DFT results

formula, symmetry, theory, density [g/cm3], energy above the lowest-energy combination of other phases [meV atom⁻¹], cohesive energy E_c [eV/atom], density of states at the Fermi level [per eV per atom]
cubic Nb₃Ag, "Pm-3n, #223", r²SCAN, 9.00, 195, 5.35, 1.20